Computed values

formula & symmetry & theory & remark & formation energy [eV atom⁻¹] \\
\hline
TaMn$_2$P$_2$ & No. 139 & optB88-vdW & doubtful: it includes the strain energy of another functional's geometry & -0.39 \\
Al4CN2S & I-42m & PBEsol & - & -0.91 \\
ordered TlOCl$_{0.5}$Br$_{0.5}$ & No. 25 & LDA & doubtful: it includes the strain energy of another functional's geometry & -0.92 \\
Sc5Bi4Te & I4/mmm & PBEsol & - & -0.83 \\
C$_{26}$H$_{12}$Cl$_4$GaSe$_{14}$ & No. 11 & rVV10 & - & 0.09 \\
Cs$_3$TaS$_4$ & No. 121 & r²SCAN & - & -1.41 \\
Ti$_4$CN & No. 119 & MACE-MPA-0 (machine-learned potential) & - & -0.99 \\
W3TaS6Te2 & Imm2 & MACE-MPA-0 (machine-learned potential) & doubtful: it includes the strain energy of another functional's geometry & -0.66 \\